{"compound": "O interstitial near the amorphous HfO2/amorphous InGaZnO4 interface", "system": "d = 0.7 Å from interface 2 (a-InGaZnO4 side), Hf_1In_1O_1 neighbour shell at q = +1, Hf_2In_1 at q = -2", "method": "r²SCAN", "remark": "one site in one model; the defect moves or rebonds away from this site; the same calculation in HSE06 missed its lab check", "disproportionation energy U_eff for 2 D^q → D^(q+1) + D^(q−1), q = -1 [eV]": -0.32}
{"compound": "Al vacancy in the interfacial region of pseudomorphic Al0.5Ga0.5N on GaN(0001)", "system": "6.0 Å inside Al0.5Ga0.5N, measured from interface 2 with the N-polar (000-1) face of GaN, bonded to 4 N", "method": "r²SCAN", "remark": "one site in one model; the same calculation in HSE06 missed its lab check", "disproportionation energy U_eff for 2 D^q → D^(q+1) + D^(q−1), q = -1 [eV]": 0.45, "disproportionation energy U_eff for 2 D^q → D^(q+1) + D^(q−1), q = -2 [eV]": 0.24}
{"compound": "V_N near the interfaces of Si3N4 on polar-terminated Al0.25Ga0.75N", "system": "5.0 Å into amorphous Si3N4 from interface 1 (metal-polar Al0.25Ga0.75N(0001)/Si3N4), site bonded to 3 Si", "method": "HSE06", "remark": "one site in one model; includes a wider rearrangement of the stack; the carrier is trapped on other atoms nearby; this method missed its lab check", "disproportionation energy U_eff for 2 D^q → D^(q+1) + D^(q−1), q = +1 [eV]": 1.84}
{"compound": "O interstitial in amorphous Ga-Zn-O (Ga:Zn = 5:1)", "system": "site whose relaxed geometry at charge 0 is a peroxide anion, cation neighbors Ga at 1.92 and 2.02 Å for one O, Zn at 1.99 Å and Ga at 2.05 Å for its partner", "method": "HISS", "remark": "a learned potential made the glass; not checked against measurements, and a related check on crystals missed; a single hole may be bound too weakly; one site in one model", "effective U of the defect [eV]": -0.09}